Computed values

crystal & system & functional & remark & (+2/+1) charge-transition level measured from the valence-band top of bixbyite In2O3 [eV] \\
\hline
vacant O site with hydrogen introduced, located close to where amorphous Al2O3 meets the (001) face of bixbyite In2O3 & 4.7 Å past interface 1 into the bixbyite In2O3 & HISS & one site in one model; a metastable level in HSE06; the passivant doesn't stay bonded at the defect; the same calculation in HSE06 missed its lab check & 1.88 \\